DFT results

Within r2SCAN on r2SCAN+rVV10 geometries, the adsorbed product of the step O-WF5* + H2O → O-WF4(OH)* + HF (earlier: WF6 binds at O-H and loses F as HF) on amorphous InGaZnO4 surface with OH at an areal density of 6.9 nm⁻² (surface coverage 0.86 nm⁻²) (remark: one small patch, and a learned potential made the glass; the surface is metastable, as it has a lower form; the product may have lower forms) is found to have a shift of the vacuum level by the adsorbate (relative to the adsorbate-free surface) of 0.33 eV.
Within CCSD(T)//ωB97X-D3(BJ), gaseous SiClBr2 (name: dibromochlorosilyl radical) (remark: not checked against measurements) is found to have a vertical ionization energy of 8.80 eV, a vertical electron affinity of 2.09 eV, an adiabatic electron affinity of 3.07 eV and an anion vertical detachment energy of 3.83 eV.
one cobalt atom on an unsupported, defect-free monolayer of 1T-ZrS2 was studied in r2SCAN+rVV10 (remark: not checked against measurements; assumes that the spin changes freely), where its barrier to pass through the sheet from where it lands equals 2.20 eV.
Within HSE06, F migration by the vacancy mechanism in θ-Al2O3 (space group C2/m) (path: the lowest for long-range travel along one line, on O's site, paired with a vacancy of O, charge +1) (remark: not checked against measurements) is found to have a migration barrier of 3.60 eV, a migration volume (positive if pressure raises the barrier) of 3.1 Å³, a slope of the migration barrier with tensile biaxial strain in the (001) plane of -93 meV/% and a slope of the migration barrier with tensile strain under uniaxial stress along [100] of 28 meV/%.
Within B2GP-PLYP-D3(BJ)//ωB97X-D3(BJ), electron-attachment-induced NH2 loss from gas-phase TaCl4(NH2) giving TaCl4⁻ (remark: not checked against measurements; a ground state's spin is unsure) is found to have a thermochemical threshold energy at 0 K of 1.99 eV.
the gas-phase dissociative ionization e⁻ + BH2(OSiMe3) → BH(OSiMe3) + H⁺ + 2 e⁻ was studied in CCSD(T)//ωB97X-D3(BJ) (remark: not checked against measurements), where its thermochemical threshold energy at 0 K equals 17.95 eV.
atomic I adsorbate/Al3Sc(111) (mixed Al/Sc termination) was studied in detailed balance with unit sticking on RPBE//rev-vdW-DF2 (remark: the same calculation in rev-vdW-DF2 missed its lab check on binding energies), where its log10 of the desorption rate constant in s⁻¹ (200 °C) equals -12.5, its log10 of the desorption rate constant in s⁻¹ (300 °C) equals -7.9 and its log10 of the desorption rate constant in s⁻¹ (400 °C) equals -4.7.
the aqueous cleavage of the Si-O bond of Si(CH2NH2)(OH)2-OSiH3 (a cluster model of a low-k film or a silane's monolayer) by acid hydrolysis with H3O⁺ (plus 3 explicit H2O, etchant conc. 1 M, proceeding associatively) was studied in r2SCAN-D4/SMD//B3LYP-D4 (remark: this method missed its lab check; in ωB97M-V/SMD it lies below a neighboring minimum, so is no barrier from that side), where its Gibbs energy of the first transition state relative to the separated reactants (Si-O forms and 2 H transfers, 25 °C) equals -7.2 kJ/mol and its Gibbs energy of the second transition state relative to the separated reactants (Si-O breaks and H transfer, 25 °C) equals 2.7 kJ/mol.